Q: What does r2SCAN+rVV10 give for the reaction Si-N + NH3 → Si-NH2 + H-N of one molecule with one Si-N bond in amorphous Si$_{2}$N$_{2}$O network (at one 1.72 Å bond picked as typical, with the attacked Si bonded to 4 N, and the leaving N to 3 Si at angles of 118° and 128° to the bond) (remark: this method missed its lab check on reaction energies; a learned potential made the glass; other bonds change too; the attacked bond doesn't fully break)?
A: The change in Gibbs free energy on reaction at 1 bar per gaseous species and 25 °C is 1.99 eV, the change in Gibbs free energy on reaction at 1 bar per gaseous species and 400 °C is 2.67 eV and the change in Gibbs free energy on reaction at 1 bar per gaseous species and 900 °C is 3.54 eV.

Task: estimate the ωB97X-D3(BJ) result for gaseous PH(OH)⁺ (singlet, cation of: hydrido(hydroxo)phosphorus).
Answer: harmonic normal-mode frequency no. 1 of 6 counted from the lowest 846 1/cm, harmonic normal-mode frequency no. 2 of 6 counted from the lowest 937 1/cm, harmonic normal-mode frequency no. 3 of 6 counted from the lowest 1047 1/cm, harmonic normal-mode frequency no. 4 of 6 counted from the lowest 1121 1/cm, harmonic normal-mode frequency no. 5 of 6 counted from the lowest 2431 1/cm and harmonic normal-mode frequency no. 6 of 6 counted from the lowest 3694 1/cm

Task: estimate the r2SCAN+rVV10 result for AlCl3 adsorbed on bare zinc-blende ZnS(110) (coverage 0.82 per nm², intact).
Answer: Bader charge on the adsorbate (net, positive for electron loss) 0.07 e and vacuum level shift upon adsorption 0.41 eV

Q: What does ωB97M-V//r2SCAN+rVV10 give for the reaction Ga* + 3 F* + NH3(g) → Ga vacancy + GaF3(NH3)(g) at a top Ga atom (originally bonded to 5 F) on GaF$_{3}$(01$\bar{1}$2) (5-fold-coordinated site) (2.01 nm² cell) (remark: not checked against measurements)?
A: The overall energy of reaction per atom etched is 2.89 eV.